First-principles data

Crystal & Symmetry & System & Method & Result \\
\hline
cubic Al1 Sb1 & F-43m & fully relaxed (111)[-1-12] shear deformation & RPBE & Cauchy shear stress at 1.4% shear strain 0.35 GPa; Cauchy shear stress at 3.5% shear strain 0.88 GPa; Cauchy shear stress at 7% shear strain 1.83 GPa; Cauchy shear stress at 10.5% shear strain 2.83 GPa; Cauchy shear stress at 14% shear strain 3.85 GPa; Cauchy shear stress at 17.5% shear strain 4.83 GPa \\
orthorhombic Si2 Ti1 & Cmcm & C49-type, a < c < b, sheared along [100] on (010), with the other five stress components relaxed & PBEsol & Cauchy shear stress at 1.4% shear strain 1.70 GPa; Cauchy shear stress at 3.5% shear strain 4.22 GPa; Cauchy shear stress at 7% shear strain 8.21 GPa; Cauchy shear stress at 10.5% shear strain 11.7 GPa; Cauchy shear stress at 14% shear strain 14.5 GPa; Cauchy shear stress at 17.5% shear strain 16.0 GPa \\
cubic As1 In1 & F-43m & fully relaxed (111)[-1-12] shear deformation & r2SCAN & Cauchy shear stress at 1.4% shear strain 0.32 GPa; Cauchy shear stress at 3.5% shear strain 0.83 GPa; Cauchy shear stress at 7% shear strain 1.74 GPa; Cauchy shear stress at 10.5% shear strain 2.72 GPa; Cauchy shear stress at 14% shear strain 3.72 GPa; Cauchy shear stress at 17.5% shear strain 4.70 GPa \\
RuSi & Pm-3m & under a constant hydrostatic tension of 2 GPa, in shear on (110) along [001], other stresses relaxed, stress and strain counted from the hydrostatic state & r2SCAN & Cauchy shear stress at 1.4% shear strain 0.99 GPa; Cauchy shear stress at 3.5% shear strain 2.72 GPa; Cauchy shear stress at 7% shear strain 6.04 GPa; Cauchy shear stress at 10.5% shear strain 9.37 GPa \\